Simulation summary

| Compound | Symmetry | Case | Theory | Remark | Result |
|---|---|---|---|---|---|
| LiBaSb | P63/mmc | at 600 K | r2SCAN+rVV10 | - | frequency below which heat is carried in 100 nm grains (50%) 54 cm-1; frequency below which heat is carried in 100 nm grains (90%) 87 cm-1 |
| Mg2ZnAs2 | P3m1 | - | DFT-r2SCAN | signs depend on the cell's orientation | Pockels coefficient (r33) -1.34 pm/V; Pockels coefficient (r22) -1.06 pm/V; Pockels coefficient (r51) -0.58 pm/V; Pockels coefficient (r13) 0.01 pm/V |